Relaxed structures from a DFT study of Mn on Hf's site in HfZrO4 (P21)

They can include metastable forms and reference structures, such as a clean host or a free molecule. Learned potentials proposed many of the starting structures, and made any amorphous part.

A periodic cell (Hf31MnO128Zr32, charge +1, atomic moments summing to 2.1 μB), relaxed in r2SCAN:
192
Lattice="10.1016 -10.1551 -0.0009 -10.1016 -10.1551 0.0009 -10.097 0 -10.5312" pbc="T T T"
Hf -13.964 -15.249 -10.366
Hf -8.934 -15.219 -10.359
Hf -13.996 -10.156 -10.359
Hf -8.934 -10.143 -10.36
Hf -3.884 -10.136 -10.366
Hf -13.962 -5.054 -10.368
Hf -8.936 -5.061 -10.357
Mn -19.043 -10.386 -10.088
O -7.895 -17.005 -9.815
O -12.95 -11.927 -9.825
O -7.902 -11.945 -9.829
O -2.814 -11.912 -9.805
O -12.963 -6.866 -9.832
O -7.913 -6.863 -9.839
O -2.848 -6.873 -9.836
O -7.909 -1.794 -9.834
O -10.208 -19.118 -9.456
O -15.424 -8.897 -9.354
O -10.319 -8.875 -9.352
O -10.308 -13.967 -9.327
O -5.242 -13.953 -9.335
O -5.25 -8.877 -9.339
O -10.296 -3.777 -9.312
O -5.236 -3.814 -9.335
O -10.295 -16.544 -9.127
O -5.24 -16.495 -9.142
O -15.339 -11.435 -9.127
O -10.284 -11.42 -9.119
O -5.229 -11.418 -9.123
O -0.095 -11.41 -9.077
O -10.294 -6.328 -9.135
O -5.238 -6.343 -9.127
O -7.996 -19.738 -8.623
O -12.994 -14.527 -8.606
O -7.949 -14.509 -8.606
O -2.897 -14.513 -8.614
O -13.031 -9.438 -8.615
O -7.948 -9.437 -8.611
O -2.873 -9.415 -8.62
O -7.934 -4.361 -8.611
Zr -8.924 -17.797 -8.103
Zr -13.961 -12.697 -8.061
Zr -8.923 -12.681 -8.061
Zr -3.872 -12.681 -8.061
Zr -13.971 -7.6 -8.061
Zr -8.929 -7.599 -8.071
Zr -3.87 -7.595 -8.076
Zr -8.892 -2.57 -7.99
Zr -11.282 -15.232 -7.733
Zr -6.251 -15.223 -7.738
Zr -16.316 -10.169 -7.717
Zr -11.304 -10.141 -7.741
Zr -6.242 -10.139 -7.737
Zr -1.205 -10.144 -7.727
Zr -11.295 -5.061 -7.735
Zr -6.223 -5.072 -7.727
O -7.217 -17.091 -7.216
O -12.263 -11.987 -7.183
O -7.22 -11.975 -7.182
O -2.143 -11.977 -7.195
O -12.277 -6.895 -7.2
O -7.214 -6.905 -7.195
O -2.17 -6.898 -7.179
O -7.186 -1.849 -7.182
O -9.925 -13.957 -6.666
O -4.88 -13.961 -6.68
O -14.98 -8.879 -6.677
O -9.936 -8.883 -6.71
O -4.876 -8.881 -6.683
O 0.153 -8.882 -6.707
O -9.928 -3.814 -6.653
O -4.868 -3.803 -6.66
O -9.902 -16.502 -6.476
O -4.874 -16.495 -6.473
O -14.957 -11.414 -6.46
O -4.856 -11.422 -6.466
O -9.915 -6.34 -6.472
O -4.862 -6.337 -6.46
O -9.92 -11.413 -6.443
O 0.196 -11.428 -6.439
O -7.26 -14.493 -5.972
O -2.214 -14.479 -5.973
O -12.321 -9.401 -5.987
O -7.261 -9.404 -5.951
O -2.207 -9.409 -5.967
O 2.823 -9.408 -6.003
O -7.265 -4.322 -5.969
O -2.202 -4.335 -5.962
Hf -6.238 -17.767 -5.445
Hf -11.28 -12.694 -5.426
Hf -6.228 -12.7 -5.447
Hf -1.18 -12.689 -5.42
Hf -11.284 -7.61 -5.446
Hf -6.232 -7.608 -5.439
Hf -1.181 -7.601 -5.441
Hf -6.214 -2.541 -5.415
Hf -8.942 -15.227 -5.101
Hf -3.885 -15.231 -5.102
Hf -8.936 -10.154 -5.105
Hf 1.166 -10.151 -5.093
Hf -13.98 -10.14 -5.09
Hf -3.881 -10.144 -5.11
Hf -8.935 -5.075 -5.092
Hf -3.874 -5.081 -5.088
O -2.862 -17.023 -4.577
O -2.85 -11.94 -4.567
O 2.209 -11.938 -4.561
O -7.9 -6.858 -4.575
O -2.865 -6.886 -4.554
O 2.194 -6.868 -4.574
O -7.874 -11.928 -4.545
O -2.834 -1.774 -4.548
O -5.251 -13.955 -4.073
O -0.193 -13.945 -4.06
O -10.275 -8.878 -4.147
O -5.255 -8.889 -4.084
O -0.206 -8.874 -4.082
O 4.839 -8.881 -4.082
O -5.244 -3.807 -4.056
O -0.195 -3.79 -4.06
O -5.24 -16.494 -3.865
O -0.208 -16.481 -3.872
O -5.224 -11.424 -3.868
O 4.882 -11.422 -3.853
O -0.194 -6.331 -3.869
O -10.251 -11.412 -3.814
O -0.184 -11.41 -3.849
O -5.237 -6.351 -3.847
O -2.89 -19.568 -3.36
O -2.895 -14.509 -3.356
O 2.15 -9.437 -3.352
O -7.953 -14.51 -3.348
O 2.152 -14.525 -3.337
O -7.948 -9.437 -3.271
O -2.924 -9.45 -3.334
O -2.89 -4.357 -3.344
Zr -3.873 -17.749 -2.797
Zr -8.899 -12.675 -2.781
Zr -3.853 -12.694 -2.799
Zr 1.179 -12.673 -2.792
Zr -8.95 -7.572 -2.809
Zr -3.884 -7.622 -2.788
Zr 1.173 -7.597 -2.806
Zr -3.851 -2.523 -2.785
Zr -6.245 -15.223 -2.475
Zr -1.19 -15.203 -2.456
Zr -6.24 -10.21 -2.534
Zr -11.287 -10.115 -2.474
Zr -1.196 -10.135 -2.471
Zr 3.859 -10.142 -2.474
Zr -6.242 -5.067 -2.467
Zr -1.182 -5.042 -2.466
O -2.2 -16.997 -1.912
O -7.186 -12.01 -1.921
O -2.163 -11.97 -1.918
O 2.893 -11.982 -1.919
O -7.225 -6.929 -1.891
O -2.178 -6.881 -1.928
O 2.875 -6.9 -1.93
O -2.115 -1.833 -1.911
O -10.09 -8.734 -1.587
O -4.88 -13.958 -1.409
O 0.178 -13.929 -1.393
O -5.047 -8.893 -1.399
O 0.151 -8.861 -1.415
O 5.207 -8.875 -1.418
O -4.874 -3.803 -1.405
O 0.181 -3.745 -1.392
O -4.882 -16.491 -1.198
O 0.188 -16.449 -1.197
O -4.863 -11.42 -1.199
O 0.182 -11.395 -1.194
O 5.256 -11.419 -1.194
O -4.854 -6.337 -1.192
O 0.183 -6.309 -1.206
O -9.877 -11.275 -1.041
O -2.218 -14.453 -0.704
O 2.847 -14.494 -0.695
O -2.268 -9.37 -0.725
O 2.83 -9.406 -0.709
O 7.85 -9.388 -0.721
O -2.195 -4.308 -0.697
O 2.837 -4.329 -0.702
O -7.583 -9.498 -0.584
Hf -1.161 -17.794 -0.208
Hf -6.204 -12.718 -0.177
Hf -1.177 -12.679 -0.164
Hf 3.871 -12.687 -0.168
Hf -1.189 -7.593 -0.182
Hf 3.859 -7.609 -0.175
Hf -1.159 -2.497 -0.158
Hf -6.219 -7.533 -0.141

A periodic cell (Hf31MnO128Zr32, charge -1, atomic moments summing to 3.9 μB), relaxed in r2SCAN:
192
Lattice="10.1016 -10.1551 -0.0009 -10.1016 -10.1551 0.0009 -10.097 0 -10.5312" pbc="T T T"
Hf -13.96 -15.25 -10.364
Hf -8.934 -15.204 -10.359
Hf -3.872 -10.15 -10.356
Hf -13.988 -10.15 -10.365
Hf -8.925 -10.138 -10.362
Hf -13.966 -5.07 -10.372
Mn -18.887 -10.315 -10.27
Hf -8.92 -5.057 -10.348
O -7.906 -17.011 -9.831
O -12.944 -11.939 -9.827
O -7.895 -11.942 -9.835
O -2.815 -11.937 -9.83
O -12.952 -6.871 -9.835
O -7.91 -6.888 -9.847
O -2.844 -6.88 -9.83
O -7.854 -2.027 -9.795
O -5.238 -13.96 -9.342
O -10.295 -13.928 -9.327
O -15.361 -8.886 -9.332
O -10.3 -8.866 -9.342
O -5.255 -8.882 -9.338
O -10.305 -3.778 -9.318
O -5.228 -3.821 -9.328
O -0.095 -11.369 -9.159
O -0.313 -8.804 -9.237
O -10.269 -16.452 -9.132
O -5.237 -16.504 -9.132
O -15.326 -11.425 -9.127
O -10.278 -11.401 -9.131
O -5.227 -11.428 -9.128
O -5.23 -6.351 -9.123
O -10.288 -6.33 -9.134
O -7.983 -19.668 -8.665
O -12.986 -14.521 -8.606
O -7.938 -14.501 -8.608
O -2.899 -14.532 -8.607
O -2.93 -9.47 -8.585
O -12.999 -9.438 -8.616
O -7.944 -9.444 -8.61
O -7.971 -4.449 -8.565
Zr -8.958 -17.784 -8.107
Zr -13.965 -12.685 -8.06
Zr -8.916 -12.668 -8.065
Zr -3.85 -12.683 -8.069
Zr -13.975 -7.601 -8.068
Zr -8.914 -7.591 -8.071
Zr -3.857 -7.612 -8.068
Zr -8.892 -2.534 -8.061
Zr -1.157 -10.113 -7.759
Zr -11.278 -15.214 -7.728
Zr -6.241 -15.232 -7.742
Zr -16.344 -10.152 -7.743
Zr -11.29 -10.135 -7.741
Zr -6.227 -10.139 -7.737
Zr -11.281 -5.051 -7.735
Zr -6.226 -5.076 -7.725
O -7.217 -17.084 -7.208
O -12.256 -11.982 -7.187
O -7.205 -11.976 -7.188
O -2.131 -11.993 -7.212
O -12.262 -6.898 -7.198
O -7.197 -6.92 -7.192
O -2.16 -6.894 -7.183
O -7.192 -1.833 -7.175
O -4.874 -13.957 -6.68
O -9.916 -13.946 -6.663
O -14.977 -8.88 -6.679
O -9.924 -8.872 -6.695
O -4.873 -8.876 -6.667
O -9.916 -3.8 -6.658
O -4.862 -3.8 -6.662
O 0.199 -8.874 -6.643
O -9.908 -16.488 -6.468
O -4.861 -16.494 -6.468
O -14.95 -11.412 -6.463
O -9.907 -11.409 -6.47
O -4.847 -11.416 -6.468
O 0.201 -11.408 -6.472
O -9.906 -6.334 -6.47
O -4.854 -6.339 -6.455
O -7.252 -14.492 -5.966
O -2.204 -14.48 -5.971
O -12.309 -9.403 -5.979
O -7.25 -9.409 -5.971
O -2.2 -9.398 -5.971
O 2.843 -9.413 -5.992
O -7.243 -4.331 -5.954
O -2.196 -4.324 -5.957
Hf -6.233 -17.764 -5.453
Hf -11.268 -12.677 -5.428
Hf -6.22 -12.686 -5.438
Hf -1.169 -12.679 -5.446
Hf -11.278 -7.602 -5.445
Hf -6.226 -7.612 -5.428
Hf -1.175 -7.603 -5.435
Hf -6.213 -2.532 -5.428
Hf -8.931 -15.219 -5.092
Hf -3.878 -15.223 -5.101
Hf -13.978 -10.141 -5.094
Hf -8.928 -10.142 -5.109
Hf -3.88 -10.139 -5.099
Hf 1.167 -10.14 -5.099
Hf -8.928 -5.066 -5.095
Hf -3.872 -5.072 -5.089
O -2.853 -17.021 -4.576
O -7.895 -11.945 -4.568
O -2.846 -11.938 -4.574
O 2.21 -11.941 -4.564
O -7.9 -6.861 -4.578
O -2.854 -6.873 -4.557
O 2.197 -6.868 -4.573
O -2.842 -1.787 -4.559
O -5.245 -13.952 -4.074
O -0.192 -13.941 -4.066
O -10.289 -8.87 -4.118
O -5.251 -8.875 -4.062
O -0.203 -8.868 -4.059
O 4.847 -8.878 -4.081
O -5.236 -3.798 -4.057
O -0.193 -3.783 -4.055
O -5.229 -16.495 -3.866
O -0.192 -16.483 -3.867
O -10.278 -11.402 -3.863
O -5.234 -11.411 -3.865
O -0.178 -11.406 -3.866
O 4.883 -11.418 -3.856
O -5.23 -6.337 -3.852
O -0.186 -6.325 -3.86
O -2.889 -19.583 -3.351
O -2.89 -14.509 -3.355
O 2.156 -9.438 -3.351
O -7.95 -14.52 -3.337
O 2.156 -14.52 -3.337
O -7.959 -9.447 -3.348
O -2.901 -9.439 -3.34
O -2.886 -4.358 -3.339
Zr -3.862 -17.755 -2.795
Zr -3.869 -12.674 -2.806
Zr 1.185 -12.672 -2.802
Zr -8.912 -12.647 -2.787
Zr -8.94 -7.597 -2.796
Zr -3.881 -7.607 -2.786
Zr 1.179 -7.593 -2.803
Zr -3.842 -2.52 -2.784
Zr -6.237 -15.226 -2.475
Zr -1.187 -15.208 -2.461
Zr -11.265 -10.111 -2.465
Zr -1.187 -10.131 -2.47
Zr 3.867 -10.141 -2.476
Zr -6.236 -5.071 -2.459
Zr -6.277 -10.163 -2.449
Zr -1.177 -5.036 -2.448
O -2.19 -17.009 -1.916
O -7.169 -12.035 -1.934
O -2.154 -11.974 -1.929
O 2.897 -11.981 -1.923
O -7.214 -6.922 -1.923
O -2.166 -6.885 -1.922
O 2.896 -6.922 -1.938
O -2.111 -1.824 -1.915
O -10.056 -8.758 -1.517
O -4.852 -13.974 -1.417
O 0.18 -13.929 -1.401
O -4.92 -8.891 -1.401
O 0.173 -8.861 -1.406
O 5.221 -8.882 -1.415
O -4.865 -3.805 -1.408
O 0.2 -3.757 -1.384
O -4.864 -16.502 -1.198
O 0.197 -16.45 -1.197
O -4.836 -11.422 -1.205
O 0.195 -11.396 -1.203
O 5.257 -11.422 -1.198
O -9.82 -11.321 -1.179
O -4.87 -6.351 -1.188
O 0.196 -6.314 -1.2
O -2.201 -14.467 -0.694
O 2.849 -14.483 -0.7
O -7.327 -9.477 -0.679
O -2.221 -9.393 -0.709
O 2.845 -9.414 -0.708
O 7.871 -9.403 -0.701
O 2.877 -4.393 -0.693
O -2.19 -4.309 -0.693
Hf -1.148 -17.786 -0.173
Hf -6.193 -12.73 -0.178
Hf -1.174 -12.672 -0.172
Hf 3.881 -12.69 -0.17
Hf -6.269 -7.638 -0.165
Hf -1.177 -7.594 -0.175
Hf 3.874 -7.611 -0.175
Hf -1.108 -2.46 -0.164

A periodic cell (Hf31MnO128Zr32, charge -3, atomic moments summing to 4 μB), relaxed in r2SCAN:
192
Lattice="10.1016 -10.1551 -0.0009 -10.1016 -10.1551 0.0009 -10.097 0 -10.5312" pbc="T T T"
Hf -13.961 -15.235 -10.357
Hf -8.924 -15.204 -10.355
Mn -18.946 -10.206 -10.352
Hf -3.869 -10.154 -10.354
Hf -13.972 -10.14 -10.366
Hf -8.921 -10.139 -10.36
Hf -13.971 -5.067 -10.358
Hf -8.915 -5.065 -10.35
O -7.871 -16.969 -9.826
O -2.857 -11.957 -9.84
O -12.941 -11.94 -9.826
O -7.895 -11.936 -9.832
O -12.936 -6.863 -9.833
O -7.896 -6.885 -9.841
O -2.835 -6.876 -9.829
O -7.875 -1.964 -9.791
O -5.241 -13.95 -9.336
O -10.293 -13.929 -9.325
O -15.311 -8.862 -9.34
O -10.288 -8.87 -9.334
O -5.249 -8.876 -9.332
O -10.296 -3.817 -9.335
O -5.232 -3.806 -9.328
O -0.278 -8.827 -9.242
O -10.263 -16.456 -9.139
O -5.209 -16.482 -9.112
O -0.232 -11.466 -9.103
O -15.33 -11.409 -9.13
O -10.278 -11.402 -9.134
O -5.238 -11.418 -9.123
O -10.277 -6.342 -9.134
O -5.222 -6.343 -9.127
O -7.877 -19.514 -8.58
O -12.986 -14.52 -8.602
O -7.934 -14.49 -8.601
O -2.893 -14.523 -8.599
O -2.92 -9.473 -8.587
O -12.979 -9.437 -8.612
O -7.939 -9.445 -8.605
O -7.964 -4.434 -8.571
Zr -8.917 -17.778 -8.095
Zr -13.972 -12.678 -8.063
Zr -8.913 -12.67 -8.061
Zr -3.856 -12.679 -8.064
Zr -13.966 -7.596 -8.061
Zr -8.906 -7.595 -8.065
Zr -3.851 -7.611 -8.068
Zr -8.919 -2.519 -8.091
Zr -1.142 -10.126 -7.759
Zr -11.27 -15.219 -7.726
Zr -6.234 -15.226 -7.725
Zr -16.351 -10.133 -7.741
Zr -11.282 -10.139 -7.735
Zr -6.222 -10.135 -7.729
Zr -11.271 -5.061 -7.73
Zr -6.228 -5.071 -7.725
O -7.207 -17.036 -7.168
O -12.253 -11.976 -7.19
O -7.206 -11.965 -7.18
O -2.169 -11.984 -7.175
O -12.245 -6.897 -7.19
O -7.189 -6.913 -7.19
O -2.149 -6.897 -7.188
O -7.211 -1.808 -7.17
O -9.914 -13.945 -6.657
O -4.871 -13.949 -6.664
O -14.969 -8.876 -6.671
O -9.921 -8.874 -6.687
O -4.864 -8.873 -6.664
O -9.916 -3.796 -6.658
O -4.858 -3.799 -6.662
O 0.215 -8.871 -6.634
O -9.902 -16.481 -6.455
O -4.834 -16.493 -6.456
O -14.937 -11.42 -6.457
O -9.897 -11.41 -6.474
O -4.85 -11.408 -6.464
O 0.199 -11.403 -6.465
O -9.888 -6.338 -6.465
O -4.841 -6.338 -6.461
O -7.257 -14.466 -5.953
O -2.202 -14.479 -5.962
O -12.306 -9.4 -5.972
O -7.249 -9.398 -5.969
O -2.194 -9.397 -5.97
O -7.244 -4.325 -5.954
O -2.199 -4.319 -5.959
O 2.869 -9.408 -5.935
Hf -6.224 -17.758 -5.439
Hf -11.27 -12.676 -5.436
Hf -6.222 -12.673 -5.428
Hf -1.169 -12.676 -5.447
Hf -11.271 -7.603 -5.44
Hf -6.22 -7.604 -5.431
Hf -1.161 -7.607 -5.438
Hf -6.222 -2.521 -5.441
Hf -8.926 -15.214 -5.081
Hf -3.875 -15.215 -5.088
Hf -13.978 -10.139 -5.092
Hf -8.924 -10.14 -5.103
Hf -3.868 -10.142 -5.095
Hf 1.177 -10.14 -5.098
Hf -8.927 -5.059 -5.092
Hf -3.875 -5.063 -5.093
O -2.837 -17.013 -4.563
O -7.899 -11.936 -4.558
O -2.836 -11.932 -4.558
O 2.208 -11.942 -4.56
O -7.891 -6.855 -4.574
O -2.837 -6.859 -4.567
O 2.209 -6.859 -4.556
O -2.845 -1.785 -4.564
O -5.251 -13.947 -4.062
O -0.201 -13.944 -4.062
O -10.287 -8.871 -4.108
O -5.24 -8.866 -4.063
O -0.193 -8.865 -4.055
O 4.858 -8.867 -4.066
O -5.245 -3.789 -4.065
O -0.198 -3.782 -4.053
O -5.222 -16.488 -3.856
O -0.181 -16.487 -3.861
O -10.293 -11.403 -3.889
O -5.223 -11.41 -3.867
O -0.178 -11.406 -3.864
O 4.87 -11.406 -3.862
O -5.229 -6.328 -3.864
O -0.182 -6.327 -3.857
O -7.951 -9.44 -3.356
O -2.89 -19.586 -3.348
O -7.948 -14.518 -3.325
O -2.893 -14.508 -3.339
O 2.155 -14.508 -3.341
O -2.881 -9.428 -3.349
O 2.154 -9.436 -3.337
O -2.893 -4.36 -3.338
Zr -3.854 -17.756 -2.791
Zr -3.872 -12.672 -2.8
Zr 1.184 -12.675 -2.802
Zr -8.933 -12.643 -2.774
Zr -8.925 -7.606 -2.789
Zr -3.866 -7.591 -2.798
Zr 1.184 -7.593 -2.796
Zr -3.866 -2.518 -2.795
Zr -6.234 -15.217 -2.466
Zr -1.182 -15.213 -2.458
Zr -11.266 -10.138 -2.459
Zr -1.179 -10.134 -2.467
Zr 3.867 -10.134 -2.47
Zr -6.234 -5.055 -2.461
Zr -6.251 -10.127 -2.429
Zr -1.18 -5.05 -2.45
O -2.174 -17.02 -1.909
O -7.188 -11.997 -1.922
O -2.155 -11.97 -1.922
O 2.894 -11.971 -1.923
O -7.212 -6.874 -1.931
O -2.149 -6.9 -1.921
O 2.902 -6.912 -1.927
O -2.177 -1.821 -1.91
O -10.024 -8.794 -1.495
O -4.857 -13.96 -1.405
O 0.179 -13.936 -1.397
O -4.814 -8.874 -1.407
O 0.188 -8.87 -1.399
O 5.227 -8.873 -1.404
O -4.865 -3.791 -1.397
O 0.196 -3.8 -1.389
O -9.922 -11.42 -1.258
O -4.851 -16.493 -1.194
O 0.209 -16.464 -1.193
O -4.841 -11.41 -1.2
O 0.203 -11.403 -1.201
O 5.241 -11.408 -1.198
O -4.854 -6.333 -1.196
O 0.207 -6.333 -1.196
O -2.201 -14.465 -0.69
O 2.847 -14.459 -0.703
O -7.191 -9.36 -0.749
O -2.185 -9.408 -0.694
O 2.852 -9.406 -0.698
O 7.877 -9.404 -0.695
O 2.874 -4.368 -0.689
O -2.197 -4.328 -0.695
Hf -1.136 -17.791 -0.161
Hf -6.223 -12.7 -0.168
Hf -1.171 -12.673 -0.17
Hf 3.88 -12.68 -0.166
Hf -6.25 -7.635 -0.179
Hf -1.166 -7.603 -0.167
Hf 3.885 -7.605 -0.171
Hf -1.131 -2.49 -0.163

A periodic cell (Hf31MnO128Zr32, charge -3, atomic moments summing to 4 μB), relaxed in r2SCAN with forces of up to 0.23 eV/Å left:
192
Lattice="10.1016 -10.1551 -0.0009 -10.1016 -10.1551 0.0009 -10.097 0 -10.5312" pbc="T T T"
Hf -13.96 -15.234 -10.355
Hf -8.922 -15.209 -10.355
Mn -18.961 -10.184 -10.399
Hf -3.868 -10.155 -10.356
Hf -13.973 -10.137 -10.362
Hf -8.921 -10.141 -10.359
Hf -13.969 -5.066 -10.357
Hf -8.917 -5.069 -10.353
O -7.871 -16.978 -9.824
O -2.86 -11.958 -9.838
O -12.937 -11.938 -9.825
O -7.895 -11.937 -9.832
O -12.936 -6.865 -9.835
O -7.895 -6.887 -9.84
O -2.835 -6.874 -9.826
O -7.865 -1.946 -9.783
O -5.241 -13.951 -9.336
O -10.292 -13.931 -9.326
O -15.322 -8.862 -9.339
O -10.29 -8.872 -9.334
O -5.251 -8.879 -9.332
O -10.294 -3.816 -9.334
O -5.232 -3.804 -9.327
O -0.292 -8.822 -9.237
O -10.259 -16.455 -9.135
O -5.21 -16.481 -9.116
O -0.228 -11.466 -9.101
O -15.322 -11.408 -9.128
O -10.278 -11.403 -9.132
O -5.238 -11.421 -9.123
O -10.276 -6.343 -9.133
O -5.222 -6.344 -9.128
O -7.903 -19.543 -8.57
O -12.984 -14.519 -8.602
O -7.931 -14.491 -8.603
O -2.89 -14.526 -8.601
O -2.929 -9.475 -8.586
O -12.981 -9.434 -8.611
O -7.943 -9.447 -8.605
O -7.96 -4.427 -8.577
Zr -8.916 -17.789 -8.094
Zr -13.968 -12.676 -8.061
Zr -8.912 -12.67 -8.062
Zr -3.854 -12.683 -8.065
Zr -13.968 -7.597 -8.061
Zr -8.908 -7.599 -8.064
Zr -3.851 -7.612 -8.065
Zr -8.915 -2.518 -8.095
Zr -1.147 -10.129 -7.759
Zr -11.269 -15.218 -7.725
Zr -6.235 -15.23 -7.725
Zr -16.357 -10.132 -7.746
Zr -11.282 -10.138 -7.737
Zr -6.224 -10.136 -7.73
Zr -11.272 -5.065 -7.729
Zr -6.225 -5.071 -7.725
O -7.206 -17.041 -7.171
O -12.251 -11.975 -7.188
O -7.207 -11.963 -7.178
O -2.169 -11.985 -7.176
O -12.247 -6.899 -7.191
O -7.19 -6.912 -7.192
O -2.15 -6.894 -7.187
O -7.209 -1.812 -7.171
O -4.872 -13.951 -6.663
O -9.913 -13.946 -6.658
O -14.971 -8.876 -6.673
O -9.922 -8.876 -6.687
O -4.868 -8.874 -6.662
O -9.914 -3.798 -6.664
O -4.857 -3.8 -6.662
O 0.209 -8.873 -6.63
O -9.905 -16.482 -6.453
O -4.833 -16.495 -6.456
O -14.936 -11.422 -6.455
O -9.895 -11.411 -6.473
O -4.848 -11.408 -6.466
O 0.201 -11.404 -6.467
O -9.889 -6.341 -6.463
O -4.842 -6.338 -6.458
O -7.259 -14.466 -5.953
O -2.202 -14.479 -5.963
O -12.309 -9.4 -5.972
O -7.252 -9.394 -5.971
O -2.201 -9.389 -5.971
O -7.244 -4.328 -5.955
O -2.202 -4.317 -5.959
O 2.867 -9.407 -5.933
Hf -6.223 -17.76 -5.438
Hf -11.27 -12.676 -5.436
Hf -6.222 -12.674 -5.43
Hf -1.167 -12.68 -5.447
Hf -11.272 -7.604 -5.441
Hf -6.22 -7.603 -5.43
Hf -1.163 -7.606 -5.436
Hf -6.222 -2.523 -5.441
Hf -8.928 -15.216 -5.082
Hf -3.875 -15.217 -5.089
Hf -13.981 -10.139 -5.094
Hf -8.924 -10.14 -5.102
Hf -3.867 -10.141 -5.093
Hf 1.177 -10.138 -5.094
Hf -8.925 -5.065 -5.091
Hf -3.875 -5.064 -5.092
O -2.835 -17.011 -4.563
O -7.897 -11.936 -4.558
O -2.834 -11.93 -4.559
O 2.211 -11.938 -4.559
O -7.89 -6.856 -4.573
O -2.836 -6.855 -4.567
O 2.21 -6.858 -4.557
O -2.844 -1.782 -4.563
O -5.25 -13.947 -4.063
O -0.198 -13.947 -4.065
O -10.285 -8.871 -4.108
O -5.238 -8.864 -4.063
O -0.196 -8.866 -4.053
O 4.858 -8.868 -4.066
O -5.243 -3.788 -4.066
O -0.198 -3.783 -4.054
O -5.221 -16.486 -3.855
O -0.181 -16.489 -3.856
O -10.293 -11.404 -3.89
O -5.222 -11.413 -3.869
O -0.176 -11.406 -3.861
O 4.871 -11.405 -3.861
O -5.229 -6.327 -3.863
O -0.179 -6.327 -3.854
O -7.946 -9.437 -3.359
O -2.89 -19.581 -3.35
O -7.945 -14.518 -3.326
O -2.89 -14.504 -3.343
O 2.157 -14.505 -3.343
O -2.88 -9.429 -3.349
O 2.154 -9.434 -3.334
O -2.892 -4.358 -3.338
Zr -3.854 -17.753 -2.791
Zr -3.871 -12.671 -2.797
Zr 1.185 -12.676 -2.802
Zr -8.931 -12.647 -2.778
Zr -8.923 -7.608 -2.787
Zr -3.863 -7.59 -2.8
Zr 1.183 -7.593 -2.795
Zr -3.866 -2.518 -2.795
Zr -6.232 -15.217 -2.465
Zr -1.182 -15.214 -2.458
Zr -11.27 -10.139 -2.461
Zr -1.18 -10.133 -2.465
Zr 3.866 -10.134 -2.466
Zr -6.232 -5.051 -2.462
Zr -6.247 -10.123 -2.431
Zr -1.181 -5.051 -2.45
O -2.178 -17.015 -1.909
O -7.191 -11.99 -1.921
O -2.154 -11.969 -1.921
O 2.893 -11.972 -1.923
O -7.211 -6.864 -1.934
O -2.147 -6.903 -1.922
O 2.901 -6.911 -1.926
O -2.18 -1.818 -1.911
O -10.016 -8.805 -1.486
O -4.855 -13.961 -1.406
O 0.181 -13.938 -1.396
O -4.806 -8.872 -1.406
O 0.19 -8.871 -1.398
O 5.226 -8.871 -1.406
O -4.863 -3.789 -1.396
O 0.195 -3.801 -1.388
O -9.921 -11.423 -1.256
O -4.852 -16.492 -1.19
O 0.208 -16.467 -1.191
O -4.84 -11.409 -1.198
O 0.204 -11.405 -1.2
O 5.24 -11.408 -1.199
O -4.849 -6.329 -1.201
O 0.205 -6.335 -1.196
O -7.191 -9.347 -0.757
O -2.202 -14.463 -0.69
O 2.848 -14.46 -0.702
O -2.182 -9.412 -0.692
O 2.851 -9.407 -0.696
O 7.874 -9.401 -0.696
O 2.871 -4.365 -0.69
O -2.195 -4.331 -0.695
Hf -1.138 -17.788 -0.16
Hf -6.225 -12.697 -0.166
Hf -1.17 -12.673 -0.169
Hf 3.881 -12.68 -0.165
Hf -6.241 -7.624 -0.186
Hf -1.167 -7.605 -0.167
Hf 3.887 -7.606 -0.17
Hf -1.132 -2.489 -0.162
